Computed values

| crystal | space group | system | method | density of states N(E) averaged over approximately E<sub>F</sub> ± 0.4 eV [states/eV per atom] |
|---|---|---|---|---|
| V6RhPt | Pm-3 | Ir substituting for Rh, 1 in 4 | DFT (PBEsol) | 1.087 |
| LaAuAs | P6<sub>3</sub>/mmc | platinum-for-gold substitution (Pt<sub>Au</sub>), 1 in 8 | DFT (PBEsol) | 0.653 |